Computed values

r²SCAN+D3(BJ)-ATM run on Cl6KNaTe (space group No. 149) finished: max. Γ phonon freq. (computed cell) = 281.0 cm⁻¹
HSE06+D3 run on Cl2Ge (space group No. 62) finished: max. Γ phonon freq. (computed cell) = 456.8 cm⁻¹
MACE-MPA-0 (machine-learned potential) run on chalcopyrite As2SnZn (space group No. 122) finished: max. Γ phonon freq. (computed cell) = 230.8 cm⁻¹
DFT (PBEsol) run on Br4Cl2KNaTe (space group No. 5) finished: max. Γ phonon freq. (computed cell) = 245.5 cm⁻¹, ΔH_mix relative to KNaTeBr6 (P312) and KNaTeCl6 (P312) = -0.237 meV/atom